K2CdGeSe4, (100) film, about 8 Å thick (on the ordered crystal's own axes) / DFT (LDA) / theoretical min. direct gap: 1.505 eV
CdSn2O2Br2 (C2/m, No. 12), sheet, 1-layer / HSE12s / theoretical min. direct gap: 3.342 eV
(010)-oriented Ga3NPSb surface (Cm, No. 8), 7.5 Å thick film / HISS / theoretical min. direct gap: 2.327 eV
(11-20)-oriented CaHgBr2 surface (R-3m, No. 166), 4.1 Å thick film / hybrid DFT (HSE06) / theoretical min. direct gap: 3.796 eV
In3Ga2PAs4 (Cm), (010) surface, 8.3 Å film / DFT (r2SCAN) / theoretical min. direct gap: 1.430 eV
(101)-oriented Hg2SiTe4 surface (I-42m, No. 121), 16.7 Å thick film / HISS / theoretical min. direct gap: 2.070 eV
CoPSe (Pbca), (001) surface, 11.1 Å film / HSE12 / theoretical min. direct gap: 1.768 eV
(010)-oriented Si3CSn2 surface (Cm, No. 8), 3.8 Å thick film / optB88-vdW / theoretical min. direct gap: 1.061 eV